DFT results

Formula; Symmetry; System; Functional; Result
C10H20N6NiO8S2; P-1, triclinic; at a pressure of 2 GPa; DSH; calculated minimum direct energy gap 7.029 eV
CoMn2Si; F-43m, cubic; -; r2SCAN; enthalpy of formation -0.2 eV per atom